When Zr₂TiNbN₄ (I4/mmm) is calculated with DFT-LDA (remark: doubtful: it includes the strain energy of another functional's geometry), the ΔE_f is -1.93 eV per atom. We ran r²SCAN+rVV10 on MgFeF₆ (R3̄) and found that its ΔE_f is -2.81 eV per atom. When CuAgCdGeS2Te2 (P1) is calculated with DFT-LDA, the ΔE_f is -0.24 eV per atom. When Sc6BiSb3Te2 (C2) is calculated with PET-OMat-S (machine-learned potential), the ΔE_f is -0.97 eV per atom. When HfTi₂O₆ (Cm) is calculated with MACE-MPA-0 (machine-learned potential), the ΔE_f is -3.30 eV per atom. We ran r2SCAN meta-GGA on Cu₂HgGeTeSSe₂ (P1) and found that its ΔE_f is -0.27 eV per atom. We ran r2SCAN meta-GGA on Y₂ScZn₃ (P4/mmm) and found that its ΔE_f is -0.40 eV per atom. We ran r2SCAN meta-GGA on KAg₃HfSe₄ (P4̄3m) and found that its ΔE_f is -0.84 eV per atom. When Ni2In-type MnPtGa is calculated with HSE06 hybrid DFT, the ΔE_f is -0.75 eV per atom. We ran GGA-PBEsol on Ag2HgSiTeSe3 (Pmn21) and found that its ΔE_f is -0.18 eV per atom. We ran GGA-PBEsol on Mg₂HgZnTeS₃ (Cm) and found that its ΔE_f is -0.83 eV per atom. When W₂RuNi (Pmm2) is calculated with DFT-LDA, the ΔE_f is 0.04 eV per atom. We ran SOGGA11 on InGaAl₄N₅As (Cm) and found that its ΔE_f is -0.69 eV per atom. We ran SevenNet-0 (machine-learned potential) on Ti₂ZnGa (P4/mmm) and found that its ΔE_f is -0.41 eV per atom. We ran rVV10 on TiZr2Se3S3 (P1) and found that its ΔE_f is -1.41 eV per atom. We ran DFT-LDA on PbB₂Se₃S (C2) and found that its ΔE_f is -0.29 eV per atom.